C₁₆H₁₂F₃NO₄S (#2) was studied in r2SCAN+rVV10, where its electrons per atom (filled shells, C 2p) equals 2.7, its band centre from the valence band top (filled shells, C 2p) equals -4.70 eV, its electrons per atom (filled shells, H 1s) equals 0.7, its band centre from the valence band top (filled shells, H 1s) equals -5.22 eV, its electrons per atom (filled shells, O 2p) equals 4.6 and its band centre from the valence band top (filled shells, O 2p) equals -3.80 eV.
Within r2SCAN+rVV10, TlBiSnBr₆ (#102) is found to have a nearest neighbours (Bi–Br) of 2.84 Å, a nearest neighbours (Sn–Br) of 2.91 Å and a nearest neighbours (Tl–Br) of 3.22 Å.
MnZn₁₅ (#187) was studied in DFT-r2SCAN, where its plasma frequency equals 5.92 eV, its rms Fermi velocity equals 9.74 ×10⁵ m/s, its resistivity times mean free path equals 15.0 ×10⁻¹⁶ Ω m², its lowest plasma frequency equals 5.69 eV, its highest plasma frequency equals 6.03 eV and its resistivity times mean free path along best axis equals 14.1 ×10⁻¹⁶ Ω m².
Ca₃Cu₈Ga₃ (#12) was studied in DFT-r2SCAN, where its nearest neighbours (Cu–Ga) equals 2.44 Å, its nearest neighbours (Cu–Cu) equals 2.47 Å and its nearest neighbours (Ca–Cu) equals 2.87 Å.
Within DFT-r2SCAN, Na3Ag2HP4O14 (P-1) is found to have a nearest neighbours (H–O) of 1.20 Å, a nearest neighbours (P–O) of 1.50 Å, a nearest neighbours (Ag–O) of 2.11 Å and a nearest neighbours (Na–O) of 2.33 Å.
Within DFT-r2SCAN, La₂CuAl₇ (#99) is found to have a volume of 20.3 Å³ per atom.
Within DFT-r2SCAN, Sr₂AgSn₅ (#107) is found to have a states at the Fermi level of 0.49 per eV per atom.
GeBr₂F₁₀ (#14) was studied in r2SCAN+rVV10, where its elastic constant (C44) equals 13.8 GPa, its elastic constant (C55) equals 9.4 GPa, its elastic constant (C66) equals 15.4 GPa, its elastic constant (C15) equals -0.9 GPa, its elastic constant (C25) equals -2.7 GPa and its elastic constant (C35) equals 3.5 GPa.
ScHfGe (P4/nmm) was studied in DFT-r2SCAN, where its electrons per atom (filled shells, Sc 3d) equals 1.7, its band centre from the Fermi level (filled shells, Sc 3d) equals -1.75 eV, its electrons per atom (filled shells, Hf 5d) equals 3.2, its band centre from the Fermi level (filled shells, Hf 5d) equals -1.76 eV, its electrons per atom (filled shells, Ge 4s) equals 1.4 and its band centre from the Fermi level (filled shells, Ge 4s) equals -8.78 eV.
TiNb₅ (#65) was studied in DFT-r2SCAN, where its mean Bader charge (Ti) equals 0.89 e and its mean Bader charge (Nb) equals -0.18 e.
Y3PtAl3Ge2 (P-62m) was studied in DFT-r2SCAN, where its mean Bader charge (Y) equals 1.58 e, its mean Bader charge (Pt) equals -3.90 e, its mean Bader charge (Al) equals 1.22 e and its mean Bader charge (Ge) equals -2.25 e.
The 119Sn Mössbauer spectrum of Li₄Sn₃Se₈ (#166) was studied in DFT-r2SCAN, where its isomer shift against CaSnO3 or SnO2 (Sn) equals 1.34 mm/s, its quadrupole splitting (Sn) equals -0.42 mm/s, its field gradient Vzz (Sn) equals 5.11 ×10²¹ V/m² and its field gradient's asymmetry (Sn) equals 0.04.
Within r2SCAN+U, Cs₆Ni₅F₁₆ (#64) is found to have a nearest neighbours (Ni–F) of 1.94 Å and a nearest neighbours (Cs–F) of 2.98 Å.
MgGaAlO4 (Imma) was studied in r2SCAN shifted to the HSE06 gap, where its refractive index at long wavelengths equals 1.75, its electronic permittivity equals 3.05, its refractive index at 589 nm equals 1.77, its birefringence at long wavelengths equals 0.010, its birefringence at 589 nm equals 0.012 and its Abbe number equals 58.
Within DFT-r2SCAN, Ag₄SbSe (#123) is found to have an interband ε2 (0.5 eV) of 6.5, an interband ε2 (0.75 eV) of 7.9, an interband ε2 (1 eV) of 11, an interband ε2 (1.25 eV) of 13, an interband ε2 (1.5 eV) of 15 and an interband ε2 (2 eV) of 12.
Within DFT-r2SCAN, SrIrGe₃ (#107) is found to have an interband ε2 (3 eV) of 15 and an interband ε2 (5 eV) of 9.0.
Na₂NiIrO₄ (#10) was studied in DFT-HSE06, where its computed least direct gap equals 1.65 eV.
Cr3FeAl2 (P4mm) was studied in DFT-r2SCAN, where its states at the Fermi level per eV per atom of its element (Cr 3d) equals 0.43, its states at the Fermi level per eV per atom of its element (Fe 3d) equals 0.73 and its states at the Fermi level per eV per atom of its element (Al 3p) equals 0.089.
Within r2SCAN+rVV10, RbTl₅Br₆ (#12) is found to have an electron mass (at 15° from c) of 0.39 m_e, an electron mass (along b) of 0.43 m_e and an electron mass (at 15° from the normal to the bc plane) of 0.47 m_e.
VNi4Al5 (P4/mmm) was studied in DFT-r2SCAN, where its mean Bader charge (V) equals 0.22 e, its mean Bader charge (Ni) equals -1.96 e and its mean Bader charge (Al) equals 1.52 e.
ordered Sr₀.₅Ca₂.₅Zn₂ (#123) was studied in DFT-r2SCAN, where its resistivity times mean free path along worst axis equals 20.2 ×10⁻¹⁶ Ω m².
Within DFT-r2SCAN, Sc₂MgNbC (#123) is found to have a plasma frequency of 3.23 eV, a rms Fermi velocity of 3.82 ×10⁵ m/s, a resistivity times mean free path of 19.1 ×10⁻¹⁶ Ω m², a lowest plasma frequency of 2.51 eV, a highest plasma frequency of 4.32 eV and a resistivity times mean free path along best axis of 11.5 ×10⁻¹⁶ Ω m².
Mg₂ZnAsN (#123) was studied in DFT-r2SCAN, where its electron density of states mass equals 0.17 m_e, its effective density of conduction states at 300 K equals 1.7e+18 per cm³, its distance to the next conduction band equals 3.24 eV, its hole mass equals 0.34 m_e, its hole density of states mass equals 1.5 m_e and its effective density of valence states at 300 K equals 4.7e+19 per cm³.
Zr₃Ag₂Al₇ (#166) was studied in DFT-r2SCAN, where its colour CIELAB (L*) equals 79, its colour CIELAB (a*) equals -1, its colour CIELAB (b*) equals 0.00 and its colour CIELAB (C*) equals 1.
Cr4SbSe8 (R-3m) was studied in DFT-r2SCAN, where its sizes of spin moments (with spin-orbit coupling, Se) equals 0.17 μB and its net spin moment (with spin-orbit coupling) equals 11.17 μB per formula unit.
Within DFT-r2SCAN, BaAgIn₅ (#123) is found to have a states at the Fermi level per eV per atom of its element (Ba 5d) of 0.49, a states at the Fermi level per eV per atom of its element (Ag 4d) of 0.085, a states at the Fermi level per eV per atom of its element (In 5s) of 0.092 and a states at the Fermi level per eV per atom of its element (In 5p) of 0.45.
Within DFT-r2SCAN, CsNaPuO₃ (#11) is found to have an electron density of states mass of 15 m_e, an effective density of conduction states at 300 K of 1.5e+21 per cm³, a distance to the next conduction band of its spin of 0.00 eV, a distance to the conduction bottom of the other spin of 0.78 eV, a hole mass of 2.5 m_e and a hole density of states mass of 4.3 m_e.
CaYAgTe₃ (#11) was studied in r2SCAN+rVV10, where its formation energy equals -1.36 eV per atom.
Within DFT-r2SCAN, Sc₄MgPd₅ (#123) is found to have an absorption of a small sphere in water (400 to 700 nm) of 32 μm²/μm³ and an absorption of a small sphere in water (700 to 1350 nm) of 5.6 μm²/μm³.
Within DFT-r2SCAN, SrNiZn₂Ga (#123) is found to have a nearest neighbours (Ni–Ga) of 2.28 Å, a nearest neighbours (Ni–Zn) of 2.33 Å and a nearest neighbours (Sr–Zn) of 3.26 Å.
RhZn₂ (#141) was studied in DFT-r2SCAN, where its colour CIELAB (L*) equals 74, its colour CIELAB (a*) equals 5, its colour CIELAB (b*) equals 2 and its colour CIELAB (C*) equals 5.
ScPd2Zn2 (C2/m) was studied in DFT-r2SCAN, where its states at the Fermi level per eV per atom of its element (Sc 3d) equals 0.65, its states at the Fermi level per eV per atom of its element (Pd 4d) equals 0.14 and its states at the Fermi level per eV per atom of its element (Zn 3d) equals 0.005.